Task: estimate the rMS-RPBEl result for cubic Al8AuPt3 (Pm-3m) (remark: doubtful).
Answer: E_mix (ref. AuAl2 and PtAl2, both Fm-3m) -3.123 meV atom⁻¹